DFT results

V2Ga3 (C2/m) by r²SCAN -> density 7.243 g/cm^3, ⟨dNN⟩ 2.603 Å, a 9.070 Å, b lattice parameter 3.399 Å, c-axis lattice parameter 6.312 Å, β (conventional cell) 132.9 deg
In3Sn (Pm-3m) by MS-B86bl (remark: doubtful) -> electronic density of states near the Fermi level (within about 0.2 eV) 0.418 states/eV per atom, average band velocity magnitude at EF 11.43 10⁵ m/s
Co3Ag2Cu3 (P3m1) by HSE06 -> net magnetization 0.74 μ_B/atom
AgCuIn2Te4 (I-42m) by HSEsol -> calculated minimum direct band gap 0.578 eV
TaRh2Al (P4/mmm) by HSEsol -> cell volume per atom 14.0 A^3/atom
Ba2NiCu (Amm2) by LDA -> formation energy 0.17 eV per atom
GaNbO4 (I-4), in the unit cell of GaVO4 by LDA+U -> calculated band gap Eg 4.37 eV
MoSi5Ge6 (P3m1) by HSE06 -> cell volume per atom 21.5 A^3/atom
Ag3SF (R3) by r²SCAN -> formation energy -0.54 eV per atom
SrPdSn3 (Fmm2) by PBEsol -> electronic density of states near the Fermi level (within about 0.4 eV) 0.339 states/eV per atom
Sc3InO6 (R-3) by PBEsol -> Voigt–Reuss–Hill shear modulus 71.20 GPa, VRH-averaged elastic modulus E 187.9 GPa, elastic stiffness coefficient c11 272.0 GPa, elastic stiffness coefficient c12 110.6 GPa, elastic stiffness coefficient c13 136.4 GPa
YNbSe4 (C2/c), +1% biaxial strain in the (010) plane by PBEsol -> electronic density of states near the Fermi level (within about 0.4 eV) 0.171 states/eV per atom, energy relative to the unstrained structure 1.730 meV atom⁻¹, mean in-plane normal stress in the tension-positive convention 1.159 GPa